Simulation summary

## hexagonal ordered Ti2CGe0.5Sn0.5 [P-6m2], (11-20) slab, 7.8 Å thick film
r2SCAN+rVV10 results
specific surface energy: 2.47 J m⁻²

## orthorhombic Ga5Ge [Cmmm]
r2SCAN results
average volume per atom: 18.2 A^3/atom